* reactant-complex minimum on the gas-phase potential energy surface for the oxidative addition RuCl₄ + N₂H₄ → Ru(NH₂)₂Cl₄, 2S+1 = 1: ωB97X-D3(BJ) (remark: a ground state's spin is unsure; spin-contaminated) entropy difference ΔS vs. free reactants (298 K, 1 bar) -164.1 J/(mol K)
* reactant complex (RC) of the protolysis ScBr₃(g) + CH₃CH₂OH(g) → Sc(CH₃CH₂O)Br₂(g) + HBr(g), 2S+1 = 1: ωB97X-D3(BJ) entropy difference ΔS vs. free reactants (298 K, 1 bar) -153.8 J/(mol K), Hirshfeld partial charge summed over the first reactant's atoms -0.32 e
* encounter complex for gas-phase conversion of CoCl₂ and SiH₂Cl₂ into CoHCl and SiHCl₃ by ligand exchange, spin-3/2 state: ωB97X-D3(BJ) entropy difference ΔS vs. free reactants (298 K, 1 bar) -132.1 J/(mol K), length of the additional Co-Cl bond between the two reactants 2.45 Å, order of the additional cobalt-chlorine bond between the two reacting species from Mayer analysis 0.38, Hirshfeld partial charge summed over the first reactant's atoms -0.16 e, excess of spin-up over spin-down electrons on the first reactant's atoms 2.94
* Pt(CH₃)₂(CO)₂···SiHCl reactant complex on the gas-phase insertion pathway to Pt(SiHClCH₃)(CH₃)(CO)₂, 2S+1 = 1: ωB97X-D3(BJ) entropy difference ΔS vs. free reactants (298 K, 1 bar) -168.9 J/(mol K), Hirshfeld partial charge summed over the first reactant's atoms 0.21 e
* product complex for the gas-phase ligand-exchange reaction RuF₅ + SiCl₄ → RuClF₄ + SiCl₃F, spin-3/2 state: ωB97X-D3(BJ) entropy difference ΔS vs. free reactants (298 K, 1 bar) -151.5 J/(mol K), Hirshfeld partial charge summed over the first reactant's atoms -0.25 e, excess of spin-up over spin-down electrons on the first reactant's atoms 2.83
* product complex of the gas-phase silylation MoH2Cp2 + Si2Cl6 → MoH(SiCl3)Cp2 + SiHCl3, 2S+1 = 1: ωB97X-D3(BJ) entropy difference ΔS vs. free reactants (298 K, 1 bar) -171.3 J/(mol K), Hirshfeld partial charge summed over the first reactant's atoms 0.23 e
* reactant complex (RC) of the protolysis MoBr₄(g) + HCOOH(g) → Mo(HCOO)Br₃(g) + HBr(g), 2S+1 = 3: ωB97X-D3(BJ) entropy difference ΔS vs. free reactants (298 K, 1 bar) -146.5 J/(mol K), Hirshfeld partial charge summed over the first reactant's atoms -0.15 e, excess of spin-up over spin-down electrons on the first reactant's atoms 1.96
* reactant complex of the gas-phase ligand exchange Cu(acac)2 + AlI3 → Cu(acac)I + Al(acac)I2, doublet; acac: acetylacetonate: ωB97X-D3(BJ) entropy difference ΔS vs. free reactants (298 K, 1 bar) -185.7 J/(mol K), Hirshfeld partial charge summed over the first reactant's atoms 0.30 e, excess of spin-up over spin-down electrons on the first reactant's atoms 1.00
* reactant complex of the gas-phase protolysis Pt(MeCp)(CH3)2F + HF → Pt(MeCp)(CH3)F2 + CH4, 2S+1 = 1: ωB97X-D3(BJ) entropy difference ΔS vs. free reactants (298 K, 1 bar) -132.5 J/(mol K), length of the additional F-H bond between the two reactants 1.47 Å, order of the additional fluorine-hydrogen bond between the two reacting species from Mayer analysis 0.17, Hirshfeld partial charge summed over the first reactant's atoms 0.17 e
* the product complex of the gas-phase abstraction Ti(CH3)Cl3 + NH2 → Ti(CH2)Cl3 + NH3, doublet: ωB97X-D3(BJ) entropy difference ΔS vs. free reactants (298 K, 1 bar) -136.2 J/(mol K), length of the additional Ti-N bond between the two reactants 2.27 Å, order of the additional titanium-nitrogen bond between the two reacting species from Mayer analysis 0.41, Hirshfeld partial charge summed over the first reactant's atoms -0.11 e, excess of spin-up over spin-down electrons on the first reactant's atoms 0.99
* product complex for the gas-phase ligand-exchange reaction MoO₂I₂ + TiCl₄ → MoO₂ClI + TiCl₃I, 2S+1 = 1: ωB97X-D3(BJ) entropy difference ΔS vs. free reactants (298 K, 1 bar) -173.7 J/(mol K), length of the additional O-Ti bond between the two reactants 1.87 Å, order of the additional oxygen-titanium bond between the two reacting species from Mayer analysis 0.76, Hirshfeld partial charge summed over the first reactant's atoms 0.09 e
* product complex of the gas-phase protolysis Ir(Me-amd)(CO)2 + HI → IrI(CO)2 + HMe-amd, singlet; HMe-amd: N,N'-dimethylacetamidine, Me-amd: N,N'-dimethylacetamidinate: ωB97X-D3(BJ) entropy difference ΔS vs. free reactants (298 K, 1 bar) -147.0 J/(mol K), Hirshfeld partial charge summed over the first reactant's atoms 0.17 e
* reactant complex (RC) of the protolysis MoF₅(g) + CH₃OH(g) → Mo(CH₃O)F₄(g) + HF(g), 2S+1 = 2: ωB97X-D3(BJ) entropy difference ΔS vs. free reactants (298 K, 1 bar) -158.6 J/(mol K), Hirshfeld partial charge summed over the first reactant's atoms -0.26 e, excess of spin-up over spin-down electrons on the first reactant's atoms 0.99
* reactant complex of the gas-phase ligand exchange Hf(N(CH3)2)3Cp + AlH3 → HfH(N(CH3)2)3 + AlH2Cp, 2S+1 = 1: ωB97X-D3(BJ) entropy difference ΔS vs. free reactants (298 K, 1 bar) -191.4 J/(mol K), length of the additional Hf-Al bond between the two reactants 3.03 Å, order of the additional hafnium-aluminum bond between the two reacting species from Mayer analysis 0.21, length of the additional N-Al bond between the two reactants 1.92 Å, order of the additional nitrogen-aluminum bond between the two reacting species from Mayer analysis 0.66, Hirshfeld partial charge summed over the first reactant's atoms 0.17 e
* reactant complex (RC) of AlH(CH₃)₂ + (CH₃)₂NNH₂ → AlH(CH₃N(CH₃)NH)(CH₃) + CH₄, a gas-phase protolysis, 2S+1 = 1: ωB97X-D3(BJ) entropy difference ΔS vs. free reactants (298 K, 1 bar) -183.9 J/(mol K), Hirshfeld partial charge summed over the first reactant's atoms -0.33 e
* the reactant complex of the gas-phase abstraction RuH2(PF3)4 + CH3 → RuH(PF3)4 + CH4, doublet: ωB97X-D3(BJ) entropy difference ΔS vs. free reactants (298 K, 1 bar) -86.6 J/(mol K), Hirshfeld partial charge summed over the first reactant's atoms -0.01 e, excess of spin-up over spin-down electrons on the first reactant's atoms 0.05